DFT results

Within DFT (r2SCAN), tetragonal Ga1 Pd9 Sn2 (space group P4/mmm) is found to have a K0 of 169 GPa.
monoclinic C₃H₅F₅O₂S (space group P2₁/c) was studied in r2SCAN+rVV10, where its formation energy equals -1.1 eV per atom.
cubic B1 Ca2 Pd6 (space group Fm3̄m) was studied in DFT (r2SCAN), where its ε′(633 nm) equals -3.0 and its imaginary part of the dielectric function at 633 nm equals 19.
orthorhombic dicesium pentasulfide (Cs₂S₅) (space group P2₁2₁2₁) was studied in r2SCAN+rVV10, where its average Bader charge of Cs equals 0.81 e and its average Bader charge of S equals -0.33 e.
tetragonal Bi2 P2 Pt7 Zn1 (space group I4/mmm) was studied in DFT (r2SCAN), where its reflectivity at 450 nm equals 62 %, its reflectivity at 550 nm equals 64 %, its reflectivity at 633 nm equals 64 % and its reflectivity at 650 nm equals 64 %.
Cs3Y2BiTe6 (space group C2/m) was studied in r2SCAN+rVV10, where its formation energy equals -1.4 eV per atom.
rhombohedral Ba4 Ir3 Lu1 O12 (space group R3̄m) was studied in DFT (r2SCAN), where its Ba 5d partial density of states at the Fermi level per eV per Ba atom equals 0.066, its Lu 5d partial density of states at the Fermi level per eV per Lu atom equals 0.042, its Lu 4f partial density of states at the Fermi level per eV per Lu atom equals 0.041, its Ir 5d partial density of states at the Fermi level per eV per Ir atom equals 1.24 and its O 2p partial density of states at the Fermi level per eV per O atom equals 0.26.
rhombohedral Co3 Ga2 V2 (space group R3̄m) was studied in DFT (r2SCAN), where its d ln M/d ln V equals 2.94 and its bulk modulus (K) equals 171 GPa.
Within r2SCAN+U, Rb7EuFe6O2(PO4)8 (space group P-1) is found to have an average Bader charge of Rb of 0.90 e, an average Bader charge of Eu of 2.23 e, an average Bader charge of Fe of 1.98 e, an average Bader charge of P of 3.87 e and an average Bader charge of O of -1.51 e.
monoclinic Br2 Cl3 F1 K6 (space group C2/m) was studied in r2SCAN+rVV10, where its conduction-band effective mass equals 0.46 m_e.
tetragonal In1 La1 Li2 O4 (space group I4̄2m) was studied in DFT (r2SCAN), where its electron effective mass mn* (density of states) equals 0.55 m_e, its NC (300 K) equals 1e+19 per cm³, its gap to the next-higher conduction band equals 1.73 eV, its hole effective mass equals 3.6 m_e, its hole density-of-states effective mass equals 8.6 m_e and its hole effective density of states (Nv) at 300 K equals 6.3e+20 per cm³.
Within r2SCAN shifted to the HSE06 gap, monoclinic Al1 N3 Sr3 (space group P2₁/c) is found to have an index of refraction at 18° to the a-axis for a wavelength of 589 nm of 2.41, a RI at 589 nm (14° from the c axis) of 2.44 and a refractive index along the b axis at 589 nm of 2.48.
rhombohedral Br2 Ce1 F1 (space group R3m) was studied in r2SCAN+rVV10, where its computed bandgap energy equals 0.9 eV.
rhombohedral Ba4 Se3 (space group R3̄m) was studied in r2SCAN+rVV10, where its K0 equals 28 GPa.
Within DFT (r2SCAN), tetragonal Fe5 Ga1 P1 (space group P4/mmm) is found to have an average Bader charge of Fe of 0.21 e, an average Bader charge of Ga of -0.09 e and an average Bader charge of P of -0.98 e.
Within r2SCAN + SOC, triclinic C₂₄H₃₆F₃NO₂ (space group P1) is found to have a r2SCAN+SOC band gap of 4.29 eV.
Within DFT (r2SCAN), orthorhombic Ga3 Hf2 Zn3 (space group Pmmm) is found to have a gallium 4p occupation number per atom of 2.5 and a barycentre of the filled part of the Ga 4p band referenced to the Fermi energy of -3.75 eV.
Y3SnN2 (space group P63/mmc) was studied in DFT (r2SCAN), where its L* equals 74, its redness (a*) equals 3, its b* equals 9 and its C* (CIELAB color) equals 9.
Within r2SCAN+rVV10, hexagonal Bi5 Ti1 Y3 (space group P6₃/mcm) is found to have a minimum titanium–bismuth bond distance d_min of 2.91 Å, a distance between nearest bismuth atoms of 3.16 Å and a minimum yttrium–bismuth bond distance d_min of 3.18 Å.
Within r2SCAN+rVV10, tetragonal Ag2 Mn1 Se4 Si1 (space group I4̄2m) is found to have a formation energy of -0.4 eV per atom.
tetragonal Mg1 Pd1 Pt14 (space group P4/mmm) was studied in DFT (r2SCAN), where its Pd 4d partial density of states at the Fermi level per eV per Pd atom equals 1.58 and its Pt 5d partial density of states at the Fermi level per eV per Pt atom equals 1.49.
Within DFT (r2SCAN), monoclinic Ag8 Al1 Zn2 (space group C2/m) is found to have a single-crystal elastic constant C46 of 0.4 GPa.
orthorhombic Rh1 Sc1 Sn2 (space group Cmcm) was studied in DFT (r2SCAN), where its ε′(633 nm) equals 3.4 and its imaginary part of the dielectric function at 633 nm equals 18.
Within r2SCAN+rVV10, tetragonal K1 P1 Pd1 S4 (space group I4/mcm) is found to have a conduction-band effective mass of 0.64 m_e.